DFT results

Al5MoN4 in P3m1, no spin | DFT (r2SCAN) | volume: 11.9 Å³/atom
CaMn2C2 in I4/mmm | DFT (r2SCAN) | maximum magnetic moment on an individual atom: 1.90 Bohr magnetons | saturation magnetic polarisation Js: 0.00 T | magnitude of the spin polarisation P at the Fermi energy: 0.0 % | min(E_non-FM) − EFM: -8 meV per magnetic atom
thallium lanthanum bromide (Tl2LaBr5) in Pnma | rev-vdW-DF2 | total magnetic moment per atom: 0.00 μB per atom
silver chromium fluoride (Ag2CrF6) in P42/mnm | r2SCAN+U | maximum magnetic moment on an individual atom: 2.26 Bohr magnetons | saturation magnetic polarisation Js: 0.18 T | magnitude of the spin polarisation P at the Fermi energy: 100 % | min(E_non-FM) − EFM: 34.1 meV per magnetic atom
rubidium manganese oxide (Rb3Mn2O4) in C2 | r2SCAN+rVV10 | formation energy per atom: -1.76 eV atom⁻¹
intermetallic Li3Al2 in R-3m | DFT-PBE | total magnetic moment per atom: 0.00 μB per atom
thallium manganese tin selenide (Tl2MnSnSe4) in I-42m | r2SCAN+rVV10 | maximum magnetic moment on an individual atom: 4.32 Bohr magnetons | saturation magnetic polarisation Js: 0.00 T | min(E_non-FM) − EFM: -15 meV per magnetic atom
cesium scandium indium fluoride (Cs2ScInF6) in Fm-3m | hybrid DFT (HSE06) | calculated band gap: 4.95 eV